Simulation summary

At the r2SCAN meta-GGA level, a (0001)-oriented surface of Ni$_{3}$Pt$_{2}$Ga$_{10}$ (R$\bar{3}$m) (no spin) shows a workfunction of 4.36 eV.
At the r2SCANh level, Cs$_{3}$GaSe$_{3}$ (C2/m) shows a mean atomic volume of 39.6 Å³ per atom.
According to r2SCAN meta-GGA, Cu$_{2}$GaAlSe$_{4}$ (I$\bar{4}$) has a mass density of 5.17 g/cm3, an energy relative to the most stable decomposition products of 1 meV/atom and an E$_{coh}$ per atom of 3.71 eV/atom.
At the r2SCAN+rVV10 level, Rh$_{3}$GaAs$_{2}$ (Pnma) shows a formation energy per atom of -0.62 eV/atom.
At the r2SCAN meta-GGA level, a (0001)-oriented surface of Zr$_{12}$Ta$_{5}$C$_{16}$O$_{2}$ (P$\bar{3}$m1) shows a workfunction of 5.33 eV.
According to r2SCAN meta-GGA, Ba$_{2}$Y$_{8}$Fe$_{13}$ (P$\bar{3}$m1) has a formation energy per atom of 0.10 eV/atom.
According to HSE06 hybrid DFT, Ca2GeO4 (Pbam) has a theoretical E$_{gap}$ of 4.62 eV.
At the r2SCAN meta-GGA level, Ti$_{3}$Fe$_{5}$Ge$_{2}$ (R$\bar{3}$m) shows a formation energy per atom of -0.28 eV/atom.
At the r2SCAN meta-GGA level, the (01-12) surface of Y2(SO4)3 (R-3c) shows an ionization energy of 8.10 eV.
At the RPBE against the same mixture relaxed again level, TaNi (P4/nmm) (compare: mixture) shows a ΔE$_{RPBE}$ vs. competing-phase mixture of 29 meV/atom.
According to r2SCAN meta-GGA, Ta2InC (P63/mmc) has a formation energy per atom of -0.46 eV/atom.
According to r2SCAN meta-GGA, Zr3SiC2 (P63/mmc) has a K$_{0}$ of 176 GPa.